Computed values

Q: What does RS-DDH give for LaYO3 [P-6m2] (+1.6% biaxial strain in the (0001) plane, other dimensions held)?
A: The calculated band gap is 4.11 eV.

Task: estimate the LDA result for CuIn₅ [P4/mmm, tetragonal] (-1.5% equibiaxial strain in (100)).
Answer: density of states within about 0.2 eV of the Fermi level 0.428 states/eV per atom, energy relative to the unstrained cell 2.100 meV/atom and mean in-plane stress, positive in tension -0.815 GPa

Task: estimate the PBEsol+DMFT result for MoRhNiAg [P4mm, tetragonal].
Answer: largest lasting moment of a d shell in the paramagnet 0.227 μB, largest instantaneous moment of a d shell 1.786 μB and mass enhancement of the quasiparticles 1.364

Task: estimate the PET-OMat-S (machine-learned potential) result for MoS2 [Pa-3] (at 2 GPa) (remark: doubtful: it includes the strain energy of another functional's geometry).
Answer: enthalpy relative to the octahedral (1T) structure 305.7 meV/atom

Q: What does OFR2 give for Hf4FeCu3 [Pmmm] (remark: doubtful: a missing or small moment may come from starting with too little spin, or none)?
A: The density of states within about 0.2 eV of the Fermi level is 0.951 states/eV per atom.

Task: estimate the PBEsol result for Gd₃Pb₇ [Cmmm, orthorhombic] (lattice parameters set to Gd₃Sn₇ values).
Answer: net magnetic moment 2.10 μB/atom

Q: What does r²SCAN give for SrCd₅Bi₄ [P3̄m1, trigonal] (-1% uniaxial deformation along [112̄0])?
A: The volume is 31.0 Å³/atom.

Task: estimate the DD-RSH-CAM result for Rb₄HClBr₂ [P2/m, monoclinic].
Answer: calculated band gap 6.46 eV